Task: estimate the r2SCAN result for the neutral zirconium vacancy in a sheet of YZrCl2 (36-atom supercell, referenced to the pure elements) (remark: doubtful: it includes the strain energy of another functional's geometry).
Answer: defect formation enthalpy ΔH_f 2.75 eV

Q: What does PET-OMat-S (machine-learned potential) give for the neutral zirconium vacancy in Zr2Ta3 [R-3m, rhombohedral] (35-site supercell, μ_Zr at the Zr-rich limit)?
A: The defect formation enthalpy ΔH_f is 0.03 eV.

Q: What does PBE give for a neutral Ti-on-Al antisite (site 2 of 4) in Ti3Al5 [Pmmm] (32-atom cell, Ti-rich) (remark: doubtful: it includes the strain energy of another functional's geometry)?
A: The defect formation enthalpy ΔH_f is 0.19 eV.

Q: What does PET-OMAD-S (machine-learned potential) give for the neutral silicon vacancy (next to 2 Si, 3 Ti and 4 Zr) in ordered Zr0.5Ti0.5Si [Pmn21, orthorhombic] (32-atom supercell, referenced to the pure elements)?
A: The defect formation enthalpy ΔH_f is 2.55 eV.

Q: What does MACE-MPA-0 (machine-learned potential) give for a neutral monovacancy (site 1 of 2) in Mg [R-3m, rhombohedral] (27-atom supercell, referenced to the pure elements)?
A: The defect formation enthalpy ΔH_f is 0.83 eV.

Task: estimate the PET-OMat-S (machine-learned potential) result for neutral interstitial arsenic in wurtzite AlAs (48-site supercell, μ_As at the As-rich limit).
Answer: defect formation enthalpy ΔH_f 2.76 eV

Task: estimate the PET-OMAD-S+D3(BJ) (machine-learned potential) result for the neutral aluminum vacancy in Ga2AlAs3 [P21, monoclinic] (24-atom supercell, referenced to the pure elements).
Answer: defect formation enthalpy ΔH_f 3.54 eV

Task: estimate the rev-vdW-DF2 result for the neutral selenium vacancy (site 3 of 4) in ordered W0.75Mo0.25Se2 [P-6m2, hexagonal] (36-atom supercell, referenced to the pure elements).
Answer: defect formation enthalpy ΔH_f 3.06 eV